WC (tungsten carbide) [R3m], neutral vacancy on the W sublattice (site 1 of 2), periodic cell with 28 atoms | rev-vdW-DF2 | average displacement of first-nearest-neighbor atoms away from the defect site: 0.055 Å | largest host-atom relaxation distance: 0.156 Å
SiGe [P3m1], neutral vacancy on the Si sublattice (next to 3 Ge and 1 Si), 24-atom simulation cell, Ge-rich chemical potentials | PET-OMat-S (machine-learned potential) | formation enthalpy: 2.62 eV
nadorite (PbSbO₂Cl), (100) surface, 8.5 Å thin film | GGA-PBE | surface energy σ: 0.51 J m⁻²
AlN (aluminum nitride), neutral interstitial H, periodic cell with 48 atoms | PBE+D3 | M_tot per cell: 1 Bohr magnetons | maximum site-projected spin moment: 0.103 Bohr magnetons
Rh2Al5 [P63/mmc], Ni substituting for Rh (9-fold site), 1 in 8 | r²SCAN | DOS within ~0.4 eV of E_F: 0.184 states/eV per atom
4H-germanium(0001) surface, 13.1-Å-thick slab passivated with hydrogen | DFT-LDA (remark: doubtful: the gap is so narrow that the bands may be crossed or inverted) | calculated minimum direct energy gap: 0.113 eV
Ti₂SiGe [P2₁/m], neutral vacancy on the Ti sublattice (site 4 of 4), 32-atom supercell, referenced to the pure elements | DFT-LDA (remark: doubtful: it includes the strain energy of another functional's geometry) | formation enthalpy: 2.77 eV
InGaSe₂ [P3̄m1] | PET-OMat-S+D3(BJ) (machine-learned potential) | min. optical phonon freq. at Γ (imag. as negative): 18.04 1/cm
In (indium), (001)-oriented film, thickness of about 13 Å, with substitution of the outermost In by Sn | rSCAN | work function φ: 4.09 eV
Nb₂AsP(010) surface [Imm2], 3.4 Å thin film | GGA-PBEsol | conduction band minimum below the vacuum level: 4.86 eV
tetragonal zirconia(100) surface, 5.4 Å thin film | HSE | calculated E_g: 4.03 eV; vs measured: bulk ZrO2 (tetragonal, P42/nmc): band gap 5.8 eV
PaSO(110) surface [F4̄3m], 6.3 Å thin film | MACE-MPA-0 (machine-learned potential) | surface energy σ: 0.03 J m⁻²